Simulation summary

Formula & Theory & Energy change in the hop [eV] & Migration barrier [eV] \\
\hline
S hopping along Si⁰-Si²⁺-O at a Si(001)/SiO2 interface, model B (entry 21: Si-Si 2.35 Å, Si-O-Si 142°) at -1.5% strain & HSE06 (VASP, on a learned potential's structure) & 2.85 & 3.91 \\
O hopping along Si⁰-Si¹⁺-BH(for O) at a Si(111)/SiO2 interface, model E (entry 21: Si-Si 2.38 Å, Si-O-Si 127°) at -1.5% strain with charge +1 & PET-MAD (a learned potential) & -0.750 & 0.748 \\
C hopping along O-Si³⁺-O in amorphous SiO2 with an oxygen vacancy (around 2: Si-O-Si 115° and 119°) at +0.2% strain & PET-MAD (a learned potential) & 0.372 & 2.30 \\
B hopping along Ge(for Si⁰)-Ge(for Si¹⁺)-O at a Si(110)/SiO2 interface, model A (entry 77: Si-Si 2.39 Å, Si-O-Si 164°) & PET-MAD (a learned potential) & -2.27 & 1.19 \\
B hopping along Si²⁺-O-Si⁴⁺ at a Si(001)/SiO2 interface, model B (across 21: Si-O-Si 150°) at -1.2% strain & r2SCAN (VASP, on a learned potential's structure) & 0.192 & 0.43 \\
hop of phosphorus along Si(III)-O-Si(IV) at the interface between silicon (110) and SiO2 (structural model C, across site 5 with a bond angle of 132° at O) & PET-MAD (a learned potential) & 0.355 & 1.81 \\
Li migration along the Si⁰–Si²⁺–O path at the Si(001)/SiO2 interface (model A, entry 12, Si–Si distance 2.33 Å, Si–O–Si angle 138°) & PET-MAD (a learned potential) & -0.860 & 0.284 \\
P migration along Si³⁺–O–Ge (Ge substituting for Si³⁺) at the Si(001)/SiO2 interface (model B, across bridge 6, Si–O–Si angle 137°) & PET-MAD (a learned potential) & -0.145 & 0.341 \\